Formula & Symmetry & System & Method & Remark & Result \\
\hline
hexagonal SiC & #186 & substitutional Ga on the Si site at the C core of the basal 30° Shockley partial dislocation, 4H polytype, Burgers vector 1/3⟨1-100⟩, line along ⟨11-20⟩, glide plane (0001), core structure: glide set, with its core atoms paired along the line, one defect per 12.3 Å of line & HSE06 on r2SCAN geometries & the same calculation in r2SCAN missed its lab check in Si & dislocation binding energy of the defect with charge -1, positive if attractive 0.43 eV; dislocation binding energy of the defect with charge 0, positive if attractive 1.12 eV \\
GaN & P63mc & Si on Ga's site at the perfect basal screw dislocation, Burgers vector 1/3⟨11-20⟩, line along ⟨11-20⟩, core structure: shuffle set, in the middle of a six-membered ring, one defect per 12.7 Å of line & HSE06 on r2SCAN geometries & the same calculation in r2SCAN missed its lab check in Si & dislocation binding energy for a Fermi level 0.16 eV above the valence band maximum, positive if attractive 0.11 eV; dislocation binding energy for a Fermi level 2.98 eV above the valence band maximum, positive if attractive 0.11 eV \\
Cu & Fm-3m & Pd on Cu's site at the 1/2⟨110⟩ 60° dislocation, Burgers vector 1/2⟨110⟩, line along ⟨110⟩, glide plane (111), one defect per 7.6 Å of line & PBEsol & the same calculation in r2SCAN missed its lab check & dislocation binding energy E$_b$ (E$_b$ > 0 means attraction) 0.16 eV \\
W & Im-3m & Co on W's site at the 1/2⟨111⟩ 71° mixed dislocation, Burgers vector 1/2⟨111⟩, line along ⟨111⟩, glide plane (110), one defect per 8.2 Å of line & r2SCAN on PBEsol geometries & this method missed its lab check; relaxed with another moment than this method's & dislocation binding energy E$_b$ (E$_b$ > 0 means attraction) 1.27 eV \\
cubic Ir & #225 & Si_Ir at the 60° 1/2⟨110⟩ dislocation, slip vector 1/2⟨110⟩ on (111), line sense along ⟨110⟩, one defect per 8.1 Å of dislocation length & RPBE on PBEsol geometries & the same calculation in r2SCAN missed its lab check in other metals & dislocation binding energy E$_b$ (E$_b$ > 0 means attraction) 0.77 eV \\
cubic Mo & #229 & Ni solute substituting for Mo at the screw dislocation with Burgers vector 1/2⟨111⟩, b = 1/2⟨111⟩, ξ ∥ ⟨111⟩, defect repeated periodically every 8.1 Å along the line & RPBE on PBEsol geometries & the same calculation in r2SCAN missed its lab check in other metals & dislocation binding energy E$_b$ (E$_b$ > 0 means attraction) 0.85 eV \\
cubic CdTe & #216 & O replacing Te at a full screw dislocation, Burgers vector 1/2⟨110⟩, line along ⟨110⟩, core structure: shuffle set, in the middle of a six-membered ring, one defect per 18.5 Å of line & HSE06 on r2SCAN geometries & the same calculation in r2SCAN missed its lab check in Si & dislocation binding energy for a Fermi level 0.12 eV above the valence band maximum, positive if attractive 1.14 eV; dislocation binding energy for a Fermi level 1.41 eV above the valence band maximum, positive if attractive 0.76 eV \\
Ge & Fd-3m & interstitial Cu at the Lomer edge dislocation, Burgers vector 1/2⟨110⟩, line along ⟨110⟩, glide plane (001), core structure: 5/7 ring, one defect per 16.1 Å of line & HSE06 on r2SCAN geometries & the same calculation in r2SCAN missed its lab check in Si; an electronic state is unsure; the crystal between the cell's cores is strongly sheared & dislocation binding energy of the defect with charge +1, positive if attractive 0.37 eV \\
cubic GaAs & #216 & substitutional Te on the As site at the Ga-core 30° Shockley partial, Burgers vector 1/6⟨112⟩, line along ⟨110⟩, glide plane (111), core structure: glide set, with its core atoms paired along the line, one defect per 16.0 Å of line & HSE06 on r2SCAN geometries & the same calculation in r2SCAN missed its lab check in Si; includes the potential of a charged line, which depends on the cell & dislocation binding energy of the defect with charge +1, positive if attractive 0.42 eV \\
hexagonal Co & #194 & O interstitial at a basal ⟨a⟩ edge dislocation, slip vector 1/3⟨11-20⟩, slip plane (0001), line sense along ⟨1-100⟩, linear defect density 1 per 8.7 Å & RPBE & the same calculation in r2SCAN missed its lab check in other metals & dislocation binding energy E$_b$ (E$_b$ > 0 means attraction) 0.67 eV \\
cubic Si & #227 & Lomer edge dislocation with an Si interstitial, Burgers vector 1/2⟨110⟩, line along ⟨110⟩, glide plane (001), core structure: 5/7 ring, one defect per 15.4 Å of line & r2SCAN & this method missed its lab check; the crystal between the cell's cores is strongly sheared & binding energy to the dislocation (positive = attractive) for a mid-gap Fermi level, charge state 0 at the core and +2 in the bulk 2.00 eV; dislocation binding energy of the defect with charge 0, positive if attractive 2.11 eV; dislocation binding energy of the defect with charge -1, positive if attractive 2.56 eV \\
hexagonal Ru & #194 & F interstitial at a prismatic ⟨a⟩ edge dislocation, dislocation with 1/3⟨11-20⟩ Burgers vector on the (1$\bar{1}$00) slip plane, line sense along [0001], supercell length 8.5 Å per defect along the line & RPBE on PBEsol geometries & the same calculation in r2SCAN missed its lab check in other metals & dislocation binding energy E$_b$ (E$_b$ > 0 means attraction) 3.70 eV \\
cubic Rh & #225 & Sn_Rh at the 60° 1/2⟨110⟩ dislocation, slip vector 1/2⟨110⟩ on (111), line sense along ⟨110⟩, one defect per 8.0 Å of dislocation length & r2SCAN on PBEsol geometries & this method missed its lab check in other metals & dislocation binding energy E$_b$ (E$_b$ > 0 means attraction) 0.61 eV \\
Ta & Im-3m & Sn on Ta's site at the 1/2⟨111⟩ edge dislocation, Burgers vector 1/2⟨111⟩, line along ⟨112⟩, glide plane (110), one defect per 8.0 Å of line & RPBE on PBEsol geometries & the same calculation in r2SCAN missed its lab check & dislocation binding energy E$_b$ (E$_b$ > 0 means attraction) 0.19 eV \\
AlN & P63mc & Si on Al's site at the threading edge (a-type) dislocation, Burgers vector 1/3⟨11-20⟩, line along [0001], glide plane (1-100), core structure: 4 ring, one defect per 10.0 Å of line & r2SCAN & this method missed its lab check in Si; the clean core has a lower form, which was corrected for & dislocation binding energy for a Fermi level 0.56 eV above the valence band maximum, positive if attractive 0.84 eV; dislocation binding energy for a Fermi level 3.09 eV above the valence band maximum, positive if attractive 1.22 eV \\
Nb & Im-3m & Ta on Nb's site at the 1/2⟨111⟩ edge dislocation, Burgers vector 1/2⟨111⟩, line along ⟨112⟩, glide plane (110), one defect per 8.0 Å of line & RPBE on PBEsol geometries & the same calculation in r2SCAN missed its lab check in other metals; only the best place tried, as it's hardly bound or is repelled & dislocation binding energy E$_b$ (E$_b$ > 0 means attraction) -0.01 eV \\
cubic C & #227 & C-site B impurity at the 30-degree Shockley partial dislocation, Burgers vector 1/6⟨112⟩, line along ⟨110⟩, glide plane (111), core structure: glide set, with its core atoms paired along the line, one defect per 10.1 Å of line & HSE06 on r2SCAN geometries & the same calculation in r2SCAN missed its lab check in Si & dislocation binding energy for a Fermi level 0.07 eV above the valence band maximum, positive if attractive 1.16 eV; dislocation binding energy for a Fermi level 5.13 eV above the valence band maximum, positive if attractive 0.56 eV \\